Calculated properties

crystal; method; remark; result
amorphous Ge0.48Sb0.18Te0.21S0.13; r2SCAN with HSE06's shift; "a learned potential made the glass; this method failed a lab check: Tauc gap, between like materials"; calculated E_Tauc 0.317 eV
amorphous Al0.9Ti0.1O1.55; r2SCAN+rVV10; a learned potential made the glass; "density 3.267 g cm⁻³; Young modulus 158 GPa; ⟨CN_cation⟩ 4.72; average bond distance 1.826 Å; energy of formation -3.22 eV atom⁻¹"
amorphous Ge0.45As0.17Se0.38; r2SCAN+rVV10; a learned potential made the glass; "density 4.803 g cm⁻³; Young modulus 36.2 GPa; average CN 3.09; average bond distance 2.463 Å; energy of formation -0.0614 eV atom⁻¹"
amorphous Ge0.18As0.27S0.55; r2SCAN+D3; a learned potential made the glass; ΔEf -0.158 eV atom⁻¹
amorphous Ti0.28Si0.25Zr0.25Ge0.22O2; r2SCAN; a learned potential made the glass; εs 11.6
amorphous La79Y21 oxynitride with 38% N; r2SCAN; a learned potential made the glass; εs 25.4
amorphous La65Al35 oxide; r2SCAN; a learned potential made the glass; εs 19.4
amorphous In74Sn15Si11 oxide; r2SCAN; a learned potential made the glass; εs 15.0
amorphous Zn0.46In0.27Sn0.27Ox; r2SCAN with HSE06's shift; a learned potential made the glass; n (λ = 633 nm) 2.127
amorphous Si23Te51Se26; r2SCAN+rVV10; a learned potential made the glass; "density 4.479 g cm⁻³; Young modulus 16.3 GPa; average CN 2.50; average bond distance 2.503 Å; energy of formation -0.117 eV atom⁻¹"
amorphous Y0.63Sc0.21Zr0.09Hf0.07O1.58; r2SCAN with HSE06's shift; a learned potential made the glass; "calculated E_Tauc 5.41 eV; n (λ = 633 nm) 2.028"
amorphous Zr0.56Y0.44O1.78; r2SCAN with HSE06's shift; a learned potential made the glass; "calculated E_Tauc 5.12 eV; n (λ = 633 nm) 2.107"